First-principles data

r2SCAN+rVV10 gives EtNH2 adsorbed on hydroxylated monoclinic HfO2(-111), with 2.3 terminal OH and 2.3 bridging OH per nm² (coverage 0.76 × 10¹⁴ cm⁻², molecular state) (remark: not checked against measurements) an E_ad (negative values indicate attraction to the surface) of -1.63 eV.

RPBE//rev-vdW-DF2 gives CH2CCHC(CH2)OH on (010)-oriented ScSi with a mixed Sc/Si terminating layer (crystal axes chosen so that c < a < b) (remark: the same calculation in rev-vdW-DF2 missed its lab check) an adsorption energy, with more negative values meaning stronger binding of -1.69 eV and an E_form (ref. CH4(g), H2O(g), H2(g)) of 6.62 eV.